Computed values

Crystal; Space group; System; Method; Remark; ²⁷Al isotropic hyperfine coupling constant [MHz]; ²⁷Al anisotropic hyperfine constant b (A∥ = a + 2b) [MHz]
wurtzite AlN; P63mc; Be on Al's site next to a vacancy of N, charge +1, spin 1/2, about Cs symmetry, nucleus: Al with 3 N at 1.82 to 1.83 Å, 3.45 Å from the atom with the most spin; PBEsol on HSE06 geometries; the isotropic part lacks core polarization; 18.4; 7.69
α-Al2O3; R-3c; C on Al's site next to Ca on Al's site, charge +1, spin 1/2, about C1 symmetry, nucleus: Al with 6 O at 1.80 to 2.00 Å, 1.8 Å from the atom with the most spin; DFT-HSE06; "a lower, rearranged state exists; the isotropic part lacks core polarization"; -19.1; 1.42